{"formula": "Zr2PdH2", "sg": "I4/mmm", "case": "(100) surface, 6.3 Å film", "xc": "r²SCAN", "near-Fermi-level density of states (DOS, window half-width ≈ 0.2 eV) [states/eV per atom]": 0.654}
{"formula": "rhombohedral Sn2In2AuSb(10-10) surface", "sg": "R-3m", "case": "9.2 Å film", "xc": "r²SCAN", "near-Fermi-level density of states (DOS, window half-width ≈ 0.2 eV) [states/eV per atom]": 0.378}
{"formula": "cubic GaCoGe(110) surface", "sg": "F-43m", "case": "11.8 Å film", "xc": "BEEF-vdW", "near-Fermi-level density of states (DOS, window half-width ≈ 0.2 eV) [states/eV per atom]": 0.692}
{"formula": "tetragonal SnAu2Y2(100) surface", "sg": "P4_2/mnm", "case": "11.7 Å film", "xc": "GGA-PBEsol", "remark": "doubtful", "near-Fermi-level density of states (DOS, window half-width ≈ 0.2 eV) [states/eV per atom]": 0.620}